At the PET-OMAD-S (machine-learned potential) level, LiAg3I4 (I-42m) shows a volume per atom of 33.2 A^3/atom. According to HSE06, Hf$_4$PtCo (#123) has a volume per atom of 19.0 A^3/atom. At the r2SCAN level, TiRh$_2$ (#65) shows a volume per atom of 14.2 A^3/atom. According to r2SCAN, GaAl$_4$NAs$_4$ (#44) (at 6 GPa) has a volume per atom of 18.8 A^3/atom.